First-principles data

Task: estimate the r2SCAN meta-GGA result for Zr6ZnS2 [Pnnm, orthorhombic].
Answer: E_f -0.92 eV atom⁻¹

Task: estimate the r2SCAN+U+rVV10 result for ordered Cs0.5Rb0.5VCl4 [R-3, rhombohedral].
Answer: E_f -1.72 eV atom⁻¹

Task: estimate the r2SCAN meta-GGA result for Sr4InGe3 [Pmm2].
Answer: E_f -0.69 eV atom⁻¹

Task: estimate the r2SCAN meta-GGA result for ZrTaO4 [P21/c].
Answer: E_f -3.20 eV atom⁻¹